DFT results

With GGA-PBEsol, we obtain for Mg2CdZn3S6 in P31m a hole effective mass (harmonic mean over directions) of 0.509 m₀, a G$_{Hill}$ of 23.31 GPa, an E$_{VRH}$ of 62.67 GPa, a max. Γ phonon freq. (computed cell) of 378.4 cm^-1, a ΔE$_{mix}$ vs. P3m1 MgZnS$_{2}$ and P3m1 CdZnS$_{2}$ of -1.526 meV atom⁻¹ and a Poisson's ratio (Voigt–Reuss–Hill average) of 0.344.

Calculations on a neutral As vacancy defect (Vac$_\text{As}$) in rhombohedral BaCu$_{4}$As$_{2}$ in R$\bar{3}$m (periodic cell with 28 atoms) with r²SCAN yield an electronic DOS in a window of about ±0.4 eV centered on the Fermi energy of 0.291 states/eV per atom.

Calculations on the (010) face of monoclinic RbLiCdS$_{2}$ in C2/m (slab thickness = 6.3 Å) with GGA-PBEsol yield a γ$_{surf}$ of 0.46 J/m².

With revM06, we obtain for As substituting for N (site 3 of 6) in YSc2In3N6 in Pmm2 (1 in 12) a calculated largest gap near E$_{F}$ of 2.946 eV and a calculated gap between the highest occupied and lowest unoccupied levels of 2.946 eV.